Computed values

compound; symmetry; case; functional; remark; formation energy [eV]
Ru4Zn2GaGe; P4/mmm; neutral Ge vacancy, 32-atom cell, from the pure elements; r2SCAN+SOC; doubtful: it includes the strain energy of another functional's geometry; 4.12
Hf2MnIr; Fm-3m, No. 225; neutral Hf vacancy (V_Hf), 32-atom supercell, referenced to the pure elements; MS-B86bl; doubtful: it includes the strain energy of another functional's geometry; 4.59
MgYIr4; F-43m, No. 216; neutral antisite Ir on the Mg sublattice (Ir_Mg), 24-atom supercell, referenced to the pure elements; r²SCAN; -; 2.76
BaGa3Al4; P4/mmm; neutral Ga vacancy (8-fold site), 32-atom cell, from the pure elements; r²SCAN; doubtful; 0.67
LaRhAl11; P-1, No. 2; neutral Rh interstitial (Rh_i), 26-atom supercell, referenced to the pure elements; r2SCAN-L; doubtful: it includes the strain energy of another functional's geometry; -0.54
K2ZnTe2; C2/c, No. 15; neutral Te vacancy (V_Te), 30-atom supercell, referenced to the pure elements; HSE; doubtful: it includes the strain energy of another functional's geometry; 2.99
CaZnSbH; P3m1, No. 156; neutral Sb vacancy (V_Sb), 36-atom supercell, referenced to the pure elements; WC; doubtful: it includes the strain energy of another functional's geometry; 2.54
Y2ScGa2; P4/mbm, No. 127; neutral Sc vacancy (V_Sc), 30-atom supercell, referenced to the pure elements; r²SCAN; -; 2.25
SrZnSb2; P4/nmm, No. 129; neutral Sb vacancy (V_Sb) (8-fold site), 32-atom supercell, referenced to the pure elements; GGA-PBEsol; doubtful; 1.35
MgCd4S3Se2; P1; neutral Se vacancy (next to 3 Cd and 1 Mg), 30-atom cell, from the pure elements; HSE; doubtful: it includes the strain energy of another functional's geometry; 3.19
AuNbS3; Cmcm; neutral H interstitial, 30-atom cell, from the pure elements; GGA-PBEsol; -; 0.49
TaCuGaAl; Pmmm, No. 47; neutral antisite Cu on the Ta sublattice (Cu_Ta), 32-atom supercell, referenced to the pure elements; r²SCAN; -; 1.33
Fe4Co3NiB4; Amm2; neutral Co vacancy (next to 4 B, 4 Co, 4 Fe and 3 Ni), 36-atom cell, from the pure elements; r2SCAN+rVV10; doubtful: it includes the strain energy of another functional's geometry; 1.90
Ti4TaAl5; P2/m; neutral Al vacancy (site 1 of 3), 30-atom cell, from the pure elements; GGA-PBEsol; -; 2.93
V15Co; Cmmm, No. 65; neutral vanadium vacancy (Vac_V) (site 2 of 7), 32-site supercell, μ_Co at the Co-rich limit; HSE; doubtful: it includes the strain energy of another functional's geometry; 3.06
MgZnGa; C2/m, No. 12; neutral Ga vacancy (V_Ga), 24-atom supercell, referenced to the pure elements; r2SCAN+SOC; doubtful: it includes the strain energy of another functional's geometry; 0.52